compound, symmetry, functional, result
ZrSnO4, #65, r2SCAN+rVV10, "conduction-band density of states effective mass 0.41 m₀; m*_DOS,h 1.75 m₀; smallest splitting between the lowest and next conduction bands near the conduction band minimum 2.05 eV; electron effective mass in the lightest direction 0.37 m₀; largest principal value of the conduction-band effective mass tensor 0.49 m₀; absolute CBM offset between spin channels 0.00 eV"
Na2CN2, #12, "r2SCAN+rVV10, without spin-orbit coupling, at 300 K", "conduction-band density of states effective mass 0.71 m₀; m*_DOS,h 3.55 m₀"
CdZn2S3, #9, "a calculation of effective masses (r2SCAN on HSE06's structure, without spin-orbit coupling)", "conduction-band density of states effective mass 0.18 m₀; m*_DOS,h 2.06 m₀; avg. m_h* 0.87 m₀; smallest splitting between the lowest and next conduction bands near the conduction band minimum 1.36 eV; electron effective mass in the lightest direction 0.19 m₀; largest principal value of the conduction-band effective mass tensor 0.19 m₀"
CsBiSiS4, #14, r2SCAN, "conduction-band density of states effective mass 3.51 m₀; m*_DOS,h 9.11 m₀; smallest splitting between the lowest and next conduction bands near the conduction band minimum 0.00 eV; electron effective mass in the lightest direction 0.72 m₀; largest principal value of the conduction-band effective mass tensor 17.35 m₀; absolute CBM offset between spin channels 0.00 eV"
β-Sr2SiO4, -, r2SCAN+rVV10, "conduction-band density of states effective mass 0.45 m₀; m*_DOS,h 5.22 m₀; smallest splitting between the lowest and next conduction bands near the conduction band minimum 0.87 eV; electron effective mass in the lightest direction 0.41 m₀; largest principal value of the conduction-band effective mass tensor 0.50 m₀; absolute CBM offset between spin channels 0.00 eV"
CaGeSe2, #6, "r2SCAN+rVV10, without spin-orbit coupling, at 300 K", "conduction-band density of states effective mass 0.75 m₀; m*_DOS,h 0.55 m₀"
KY2CuS4, #63, "r2SCAN+rVV10, without spin-orbit coupling, at 300 K", "conduction-band density of states effective mass 0.97 m₀; m*_DOS,h 1.27 m₀"
SrZnO2, #62, r2SCAN, "conduction-band density of states effective mass 0.34 m₀; m*_DOS,h 7.38 m₀; smallest splitting between the lowest and next conduction bands near the conduction band minimum 1.27 eV; electron effective mass in the lightest direction 0.31 m₀; largest principal value of the conduction-band effective mass tensor 0.39 m₀; absolute CBM offset between spin channels 0.00 eV"
KTbS2, #166, r2SCAN, "conduction-band density of states effective mass 1.39 m₀; m*_DOS,h 1.67 m₀; smallest splitting between the lowest and next conduction bands near the conduction band minimum 2.62 eV; electron effective mass in the lightest direction 0.49 m₀; largest principal value of the conduction-band effective mass tensor 0.73 m₀; absolute CBM offset between spin channels 0.00 eV"
LiBS2, #122, r2SCAN+rVV10, "conduction-band density of states effective mass 0.43 m₀; m*_DOS,h 0.52 m₀; smallest splitting between the lowest and next conduction bands near the conduction band minimum 2.46 eV; electron effective mass in the lightest direction 0.31 m₀; largest principal value of the conduction-band effective mass tensor 0.51 m₀; absolute CBM offset between spin channels 0.00 eV"
Mg2InSbN4, #31, "a calculation of effective masses (r2SCAN on HSE06's structure, without spin-orbit coupling)", "conduction-band density of states effective mass 0.18 m₀; m*_DOS,h 2.03 m₀; avg. m_h* 1.48 m₀; smallest splitting between the lowest and next conduction bands near the conduction band minimum 2.18 eV; electron effective mass in the lightest direction 0.17 m₀; largest principal value of the conduction-band effective mass tensor 0.20 m₀"
BaCu2GeS4, #152, "a calculation of effective masses (r2SCAN on HSE06's structure, without spin-orbit coupling)", "conduction-band density of states effective mass 0.23 m₀; m*_DOS,h 1.59 m₀; avg. m_h* 1.31 m₀; smallest splitting between the lowest and next conduction bands near the conduction band minimum 0.54 eV; electron effective mass in the lightest direction 0.24 m₀; largest principal value of the conduction-band effective mass tensor 0.25 m₀"